Computed values

Task: estimate the GGA-PBEsol result for Al2CS (space group I-42d).
Answer: lowest Γ-point phonon frequency excluding acoustic modes (imaginary reported as negative) 183.4 cm-1, ε∞ (isotropic average) 6.703 and polarization-averaged long-wavelength refractive index 2.589

Q: What does GGA-PBEsol give for Mg2LuTaO6 (space group R3)?
A: The lowest Γ-point phonon frequency excluding acoustic modes (imaginary reported as negative) is 141.2 cm-1, the ε∞ (isotropic average) is 4.216, the polarization-averaged long-wavelength refractive index is 2.053 and the birefringence Δn (ne − no) is -0.029.

Task: estimate the SevenNet-0 (machine-learned potential) result for MnIr2Al4 (space group R-3m).
Answer: lowest Γ-point phonon frequency excluding acoustic modes (imaginary reported as negative) 78.68 cm-1

Task: estimate the GGA-PBEsol result for V3Te4 (space group R-3).
Answer: lowest Γ-point phonon frequency excluding acoustic modes (imaginary reported as negative) 20.01 cm-1

Q: What does r²SCAN+D3(BJ) give for C12H12N2Te2 (space group P-1) (at 2 GPa)?
A: The lowest Γ-point phonon frequency excluding acoustic modes (imaginary reported as negative) is 52.15 cm-1.

Q: What does GGA-PBEsol give for Hf4Pt3Au (space group Pm)?
A: The lowest Γ-point phonon frequency excluding acoustic modes (imaginary reported as negative) is 60.29 cm-1.

Q: What does rVV10 give for Sn2SbTe2Se (space group Pm)?
A: The lowest Γ-point phonon frequency excluding acoustic modes (imaginary reported as negative) is 25.31 cm-1.

Q: What does PET-MAD-S 1.6 (machine-learned potential) give for LaCuSe (space group P4/nmm)?
A: The lowest Γ-point phonon frequency excluding acoustic modes (imaginary reported as negative) is -30.40 cm-1.

Q: What does PET-OMAD-S (machine-learned potential) give for Al3In3Se2S4 (space group P1)?
A: The lowest Γ-point phonon frequency excluding acoustic modes (imaginary reported as negative) is 23.37 cm-1.

Q: What does GFN1-xTB (tight binding) give for Ag7Cu (space group Fmmm)?
A: The lowest Γ-point phonon frequency excluding acoustic modes (imaginary reported as negative) is 52.77 cm-1.

Q: What does CHGNet 0.3.0 (machine-learned potential) give for rutile MgF2 (space group P42/mnm) (-3% biaxial strain in the (001) plane)?
A: The lowest Γ-point phonon frequency excluding acoustic modes (imaginary reported as negative) is 56.35 cm-1.

Task: estimate the MACE-MPA-0 (machine-learned potential) result for RuInS4 (space group P21/c).
Answer: lowest Γ-point phonon frequency excluding acoustic modes (imaginary reported as negative) 58.58 cm-1

Task: estimate the SevenNet-l3i5+D3(BJ) (machine-learned potential) result for KAlTe2 (space group P42/m).
Answer: lowest Γ-point phonon frequency excluding acoustic modes (imaginary reported as negative) 37.72 cm-1

Q: What does SevenNet-l3i5 (machine-learned potential) give for Cu4Rh (space group I4/m)?
A: The lowest Γ-point phonon frequency excluding acoustic modes (imaginary reported as negative) is 122.8 cm-1.

Q: What does MACE-MPA-0 (machine-learned potential) give for VCu3 (space group Pm-3m)?
A: The lowest Γ-point phonon frequency excluding acoustic modes (imaginary reported as negative) is 137.3 cm-1.

Q: What does PET-MAD-S 1.6 (machine-learned potential) give for SrPbW2S8 (space group I-4)?
A: The lowest Γ-point phonon frequency excluding acoustic modes (imaginary reported as negative) is 29.54 cm-1.